DFT results

According to DFT-r2SCAN, Sr2AuAs in No. 225 has a calculated band gap of 0.75 eV.
At the HISS+SOC level, VZn2Al in No. 123 (fixed NbZn2Al cell) shows a calculated band gap of 0.00 eV.
At the SCAN0 level, LiYS2 in No. 164 shows a calculated band gap of 3.90 eV.
At the AM05 level, SrIrRhB2 in I-4m2 shows a calculated band gap of 0.00 eV.